DFT results

crystal, case, method, lowest Wiberg bond order from La to the ligand's O, highest Wiberg bond order from La to the ligand's O, lowest Wiberg bond order from La to the ligand's OH, highest Wiberg bond order from La to the ligand's OH, minimum lanthanum–water Wiberg bond index, maximum La–OH₂ Wiberg bond index
La(HO2)2(H2O)5⁺ (aq), "distorted tricapped trigonal prismatic, singlet, ligand bound by 2 O and 2 OH, protonated at coordinated O ×2; ligand, in any protonation state: peroxide", ωB97M-V/SMD//B3LYP-D4 with no outer waters, 0.37, 0.44, 0.19, 0.22, 0.20, 0.24